Simulation summary

triclinic GaV8C4 in P-1, neutral Va_C defect (site 1 of 2), 26-atom cell; DFT-r2SCAN; D(E) averaged from about 0.4 eV below to about 0.4 eV above EF: 0.713 states/eV per atom